Simulation summary

According to r2SCAN, RhTa3 (P4/mmm, #123) has a calculated band gap in the presence of spin-orbit coupling of 0.00 eV. Experiment gives RhTa3 (A15, Pm-3n) a band gap of 0 eV (a metal, no gap).
At the HSE06 level, LaPd2SnP (P4/nmm) shows a calculated band gap in the presence of spin-orbit coupling of 0.00 eV.
At the r2SCAN level, Al3Au4Ca2Ge (P-4m2, #115) shows a calculated band gap in the presence of spin-orbit coupling of 0.00 eV.
At the HSE06 level, Pb4Zr3TiO12 (PZT 75/25) (I4mm, #107) shows a calculated band gap in the presence of spin-orbit coupling of 3.01 eV.